Computed values

At the transition-state theory on r2SCAN+rVV10 level, the etch step (*Si)2(*SiH)SiF + HF(g) → (*Si)2SiF2 + *SiH2 (HF breaking the Si-Si dimer bond; biaxially strained by +2%) on Si(100)-(2×1), with one H on each dimer atom (1.23 nm² cell) (remark: this method missed its lab check on barriers) shows a log10 reaction rate (s⁻¹ per free site, from gas, 1 Torr, 25 °C) of -14.1, a log10 reaction rate (s⁻¹ per free site, from gas, 1 Torr, 250 °C) of -6.7, a log10 reaction rate (s⁻¹ per free site, from gas, 1 Torr, 600 °C) of -2.6, a log10(k/s⁻¹) for barrier crossing from the adsorbed state at 25 °C of -10.7, a log10(k/s⁻¹) for barrier crossing from the adsorbed state at 250 °C of -0.8 and a log10(k/s⁻¹) for barrier crossing from the adsorbed state at 600 °C of 4.5.